Calculated properties

When MgHfIrAl [F-43m] is calculated with TM, the volume is 16.1 Å3/atom.
When Al6GaP3As4 [R3m] is calculated with r²SCAN+SOC, the E_f is -0.65 eV per atom.
When ordered InP0.75Sb0.25 [I-42m] is calculated with DFT (PBEsol), the elastic modulus C33 is 84.08 GPa, the elastic modulus C44 is 37.81 GPa, the Poisson's ratio νH in the Hill approximation is 0.293, the calculated Vickers hardness (empirical relation) is 4.315 GPa, the longitudinal wave velocity of the polycrystalline aggregate is 4.373 km/s and the polycrystalline shear wave velocity is 2.365 km/s.
We ran hybrid DFT (HSE06) on LaHfTaO6 [P42nm] and found that its calculated energy gap is 4.92 eV.